Computed values

1. gaseous ReO2, name: rhenium dioxide: ωB97X-D3(BJ) charge on the Re atom from Hirshfeld population analysis (HPA) 0.66 e, Hirshfeld partial charge on each oxygen atom -0.33 e, Hirshfeld atomic spin population of rhenium 2.80, per-atom O Hirshfeld spin population 0.10
2. gaseous ReO3Cl, name: chlorotrioxorhenium: ωB97X-D3(BJ) charge on the Re atom from Hirshfeld population analysis (HPA) 0.87 e, Hirshfeld partial charge on each oxygen atom -0.27 e, charge on the Cl atom from Hirshfeld population analysis (HPA) -0.06 e
3. gaseous ReO3(OH)⁺, doublet, cation of: hydroxotrioxorhenium: ωB97X-D3(BJ) charge on the Re atom from Hirshfeld population analysis (HPA) 1.14 e, minimum Hirshfeld atomic charge among terminal O atoms on the central Re -0.13 e, Hirshfeld charge of the most positive terminal O attached to the central Re 0.00 e, Hirshfeld charge of the hydroxo ligand 0.09 e, Hirshfeld atomic spin population of rhenium -0.07, minimum Hirshfeld spin population ρ<sub>s</sub> among O atoms bonded only to the central Re 0.04
4. gaseous ReO3F⁻, doublet, anion of: fluorotrioxorhenium: ωB97X-D3(BJ) charge on the Re atom from Hirshfeld population analysis (HPA) 0.62 e, lowest net atomic charge on O from Hirshfeld population analysis -0.44 e, max. Hirshfeld charge on one O atom -0.43 e, charge on the F atom from Hirshfeld population analysis (HPA) -0.32 e, Hirshfeld atomic spin population of rhenium 0.67, lowest Hirshfeld spin population among the oxygen atoms 0.06
5. gaseous ReBr⁺, sextet, cation of: rhenium monobromide: ωB97X-D3(BJ) charge on the Re atom from Hirshfeld population analysis (HPA) 0.89 e, charge on the Br atom from Hirshfeld population analysis (HPA) 0.11 e, Hirshfeld atomic spin population of rhenium 4.71, Hirshfeld atomic spin population of bromine 0.29
6. gaseous ReI2⁻, quintet, anion of: rhenium diiodide: ωB97X-D3(BJ) charge on the Re atom from Hirshfeld population analysis (HPA) -0.22 e, Hirshfeld partial charge on each iodine atom -0.39 e, Hirshfeld atomic spin population of rhenium 3.67, per-atom I Hirshfeld spin population 0.16
7. gaseous Re(OMe)⁻, sextet, anion of: methoxorhenium: ωB97X-D3(BJ) charge on the Re atom from Hirshfeld population analysis (HPA) -0.54 e, Hirshfeld fragment charge of CH3O -0.46 e, Hirshfeld atomic spin population of rhenium 4.81, Hirshfeld spin density on the methoxy group 0.19
8. gaseous ReI3⁻, sextet, anion of: rhenium triiodide: ωB97X-D3(BJ) charge on the Re atom from Hirshfeld population analysis (HPA) 0.10 e, Hirshfeld partial charge on each iodine atom -0.37 e, Hirshfeld atomic spin population of rhenium 4.19, per-atom I Hirshfeld spin population 0.27
9. gaseous ReOCl3⁺, doublet, cation of: trichlorooxorhenium: ωB97X-D3(BJ) charge on the Re atom from Hirshfeld population analysis (HPA) 0.77 e, charge on the O atom from Hirshfeld population analysis (HPA) -0.11 e, lowest net atomic charge on Cl from Hirshfeld population analysis 0.10 e, max. Hirshfeld charge on one Cl atom 0.12 e, Hirshfeld atomic spin population of rhenium 0.65, Hirshfeld atomic spin population of oxygen 0.01
10. gaseous ReBr5, name: rhenium pentabromide: ωB97X-D3(BJ) charge on the Re atom from Hirshfeld population analysis (HPA) 0.33 e, lowest net atomic charge on Br from Hirshfeld population analysis -0.16 e, max. Hirshfeld charge on one Br atom 0.00 e, Hirshfeld atomic spin population of rhenium 1.48, lowest Hirshfeld spin population among the bromine atoms 0.04, highest bromine atomic spin population (Hirshfeld) 0.20